[revTPSS] YScAl3N5 in Cm (remark: doubtful: it includes the strain energy of another functional's geometry): energy of formation = -1.34 eV per atom
[PBE] ordered Cs0.75Rb0.25H in Pm-3m: hole mass (harmonic mean over directions) = 0.640 m_e